Calculated properties

BEEF-vdW predicts that Ni-site Au (10-fold site) in CoNi3GeSi3 [Pmm2] (1-in-12 replacement) (remark: doubtful: it includes the strain energy of another functional's geometry) has a substitution energy of 1.83 eV.
SevenNet-l3i5 (machine-learned potential) predicts that Se-site As in Mg6S5Se [C2/m] (1-in-6 replacement) has a substitution energy of 1.95 eV.
HSE gives vanadium-site Mn in vanadium aluminium carbide MAX phase [P63/mmc] (1-in-16 replacement) a substitution energy of 3.08 eV.
HSE predicts that Pt-site Ru (site 3 of 4) in TiPt4Pd3Si8 [Pm] (1-in-8 replacement) has a substitution energy of -0.11 eV.